First-principles data

PBEsol+D3(BJ) run on Sr4TeS3 (Pm-3m) finished: harmonic average of the effective mass of holes over crystal directions = 0.394 mₑ, Hill-averaged shear modulus G_H = 32.24 GPa, aggregate Young's modulus Y (VRH) = 79.98 GPa, highest Gamma-point phonon wavenumber of the calculated cell = 207.3 1/cm, alloy formation enthalpy from the Fm3̄m parent compounds SrTe and SrS = 86.67 meV/atom, Poisson's ratio (Voigt–Reuss–Hill average) = 0.240
DFT (r2SCAN) run on HgCuAgGeSe₄ (I4̄), In_Hg defect, 1 out of 4 finished: substitution energy E_sub = -0.41 eV
DFT (r2SCAN) run on InRh₂Pu₂(100) (P4/mbm), 11.1 Å thin film finished: γ_surf = 1.21 J m⁻²
DFT-PBEsol run on ZnCdO₂ (Cmmm), Al_Cd defect, 1 out of 8 finished: substitution energy E_sub = -4.32 eV
GAM run on MgZn7O8 (I-4m2) finished: reflectance R at λ = 589 nm = 13.38 %, refractive index n (λ = 589 nm) = 2.118, imaginary refractive index (589 nm) = 0.240, refractive index n (λ = 193 nm) = 1.971, imaginary refractive index (193 nm) = 0.596
hybrid DFT (HSE06) run on FeSr₂BaO₅(010) (Immm), 5.8 Å thin film finished: calculated band gap E_g = 1.20 eV
PBEsol+D3 run on PbLiCsSe₂ (C2/m) finished: calculated band gap E_g = 1.45 eV
DFT-PBEsol run on BaSr3Pd (Pm-3m), K substituting for Ba, 1 in 8 finished: mean density of states in a window of roughly ±0.4 eV centred on E_F = 0.860 states/eV per atom
DFT (r2SCAN) run on CuPN₂ (I4̄2d), Cr_P defect, 1 out of 8 finished: total spin magnetic moment of the cell = 1 Bohr magnetons, largest local magnetic moment (spin contribution) = 1.434 Bohr magnetons
DFT (LDA) run on CaScSe2 (P4/nmm) (remark: doubtful: it includes the strain energy of another functional's geometry) finished: E_f = -1.86 eV per atom
DFT (r2SCAN) run on Ga₅P₃Sb₂ (Imm2) finished: cell volume per atom = 23.4 Å³ per atom
r²SCAN+rVV10 run on Mo₂WS₃Se₃ (P3m1), Ta_Mo defect (next to 3 S and 3 Se), 1 out of 8 finished: substitution energy E_sub = -0.57 eV
DFT (LDA) run on MgY2Zn3 (P-3m1), La substituting for Y (site 3 of 3), 1 in 12 finished: mean density of states in a window of roughly ±0.4 eV centred on E_F = 0.534 states/eV per atom
hybrid DFT (HSE06) run on AlFe₂(001) (I4₁/amd), 22.3 Å thin film finished: calculated band gap E_g = 0.00 eV
DFT-PBEsol run on TaNb2Mn3 (P4/mmm), (110) surface, 4.3 Å film finished: vacuum work function = 4.45 eV
DFT (LDA) run on In6PAs2Sb3 (P1), Ga substituting for In (site 5 of 6), 1 in 12 finished: substitution energy E_sub = -0.18 eV
vdW-DF-C09 run on Au₅Hf(010) (Cmmm), 18.1 Å thin film finished: vacuum work function = 4.65 eV
DFT-PBEsol run on Pd₂CaSb(100) (Pnma), 11.3 Å thin film finished: γ_surf = 1.20 J m⁻²
DFT-PBEsol run on Al₅Cu₂Co₂Ir(010) (C2/m), 8.0 Å thin film finished: vacuum work function = 4.71 eV
DFT-PBEsol run on Na3Ca3InP4 (P63mc), neutral Ca-on-Na antisite, 44-atom cell, from the pure elements finished: ΔE_f = -0.45 eV
HSEsol run on Sn₄ZnCu₃Sr₂ (P4̄m2), v_Sn⁰ defect (site 1 of 3), 30-atom simulation cell finished: mean density of states in a window of roughly ±0.4 eV centred on E_F = 0.311 states/eV per atom
DFT-PBEsol run on BiZnTi₆ (P6̄m2) (remark: doubtful: the average over energy may be far from the value at the Fermi level itself, and can even change the other way) finished: mean density of states in a window of roughly ±0.4 eV centred on E_F = 1.208 states/eV per atom
DFT (r2SCAN) run on Cu₃Ni₃Co(112̄0) (R3m), 4.9 Å thin film finished: γ_surf = 2.22 J m⁻²
DFT (r2SCAN) run on Cu₂Ti(101̄0) (P6₃/mmc), 8.3 Å thin film finished: calculated band gap E_g = 0.00 eV
MACE-MPA-0+D3(BJ) (machine-learned potential) run on SnCaTeO₆(112̄0) (P312), 10.6 Å thin film finished: γ_surf = 1.50 J m⁻²
DFT (r2SCAN) run on Ti6V7 (R-3m), neutral Ti vacancy (15-fold site), 52-atom cell, V-rich finished: ΔE_f = 3.32 eV
PET-OMat-S (machine-learned potential) run on Sn₂Zn (Fm3̄m), Snᵢ⁰ defect, 24-atom host supercell, Sn-rich regime finished: ΔE_f = 1.57 eV
DFT (r2SCAN) run on SnIn₂O₅ (Cmcm) finished: average electron effective mass = 0.23 mₑ
hybrid DFT (HSE06) run on diyttrium trisulfide (Y₂S₃) (Pnma), (010) face, 3.8 Å thin film finished: calculated min. direct gap = 3.871 eV [measured: bulk Y2S3 (monoclinic, P21/m): band gap = 2.58 eV]
r²SCAN+SOC run on dihafnium sulfide (Hf₂S) (P3̄m1), (112̄0) face, 6.8 Å thin film finished: vacuum work function = 3.37 eV
HISS run on La2CuZn4Al3 (P-4m2), Cd substituting for Al (4-fold site), 6.67% Cd finished: mean density of states in a window of roughly ±0.4 eV centred on E_F = 0.339 states/eV per atom
DFT-PBEsol run on calcium pyroniobate (Ca₂Nb₂O₇) (Fd3̄m), Lu_Nb defect, 1 out of 8 finished: a-axis lattice constant = 10.44 Å, average bond length at the dopant site (6 nearest neighbors) = 2.157 Å, relative variation of the volume per atom = 1.024 %